Calculated properties

Within HSE06 hybrid DFT, zinc-blende CoN (under uniaxial strain of -1.5% in the [110] direction) is found to have a wavenumber of the lowest-lying optical phonon at the Brillouin zone centre (negative if imaginary) of 664.4 cm^-1.

Within r²SCAN+rVV10+SOC, Sn4SSeTe2 (R3m, no. 160) (in the Pb4SSeTe2 lattice) is found to have a calculated Eg (direct) of 0.246 eV.

GaAl2As3 (P3m1, no. 156) (+1.6% (11-20) biaxial strain) was studied in DFT (PBEsol) (remark: without LO-TO splitting), where its top zone-centre optical mode equals 358 cm^-1.

Cu2ZnHfS4 (I-42m, no. 121) (+0.8% (001) biaxial strain) was studied in PBEsol+U, where its cell volume per atom equals 19.1 Å3/atom.

In5GaAs2Sb4 (C2) was studied in SOGGA, where its Debye temperature (elastic) equals 211.4 K.

Within r2SCAN meta-GGA, PtNiCuAl3 (P4mm, no. 99) is found to have a lattice parameter a of 2.979 Å, a lattice parameter c of 8.816 Å, a density of 8.454 g/cc and a nearest-neighbor distance averaged over all atoms of 2.545 Å.

AlB2N3 (Cm, no. 8) (pressurized to 16 GPa) was studied in HSE06 hybrid DFT, where its calculated band-gap energy equals 3.87 eV.

Within ωB97X, CaTlSbBr2Cl4 (C2, no. 5) is found to have a calculated band-gap energy of 7.84 eV.

Within rVV10, Zr3Ti3Te4 (Amm2) (+2% uniaxial strain along [100]) (remark: doubtful) is found to have a density of states within about 0.2 eV of the Fermi energy of 0.674 states/eV per atom.

Within r2SCAN meta-GGA, wurtzite BeO (+2% axial strain along [1-100] at fixed cross-section) (remark: without LO-TO splitting) is found to have a top zone-centre optical mode of 883 cm^-1. As measured, unstrained BeO (bromellite, P63mc) has a highest zone-centre phonon of 1097 cm⁻¹ (Raman).

Within r2SCAN meta-GGA, SrLaAuIn (F-43m, no. 216) is found to have a lattice parameter a of 7.794 Å, a density of 7.553 g/cc and a nearest-neighbor distance averaged over all atoms of 3.375 Å.

Within HSE06 hybrid DFT, Au3AgZn4 (R-3m, no. 166) (pressurized to 20 GPa) is found to have a cell volume per atom of 14.0 Å3/atom.